Q: What does r²SCAN+rVV10 give for a vacuum-separated Hf0.5Zr0.5O2 (112) slab containing 8 cation planes and constructed from the tetragonal structure (space group P42/nmc) (orientation given in the axes of a 3.6 × 3.6 × 5.2 Å cell, Hf planes alternating with Zr planes, 3 HCl per surface, in-plane cell area 37 Å²) (remark: not checked against measurements; it may have no barrier to the lower form; sensitive to the arrangement of H; only metastable; the k-mesh can miss a band edge)?
A: The E_ea relative to the bulk conduction-band edge (mean of both sides) is 4.33 eV.

Task: estimate the HSE06 on r²SCAN+rVV10 geometries result for an isolated slab with 3 metal-atom layers built from bulk Fm-3m ZrO2 in the (111) orientation (adsorbates: none, symmetry: constrained) (remark: not checked against measurements; keeps its phase only while its symmetry is held; the k-mesh can miss a band edge).
Answer: E_ea relative to the bulk conduction-band edge (mean of both sides) 2.82 eV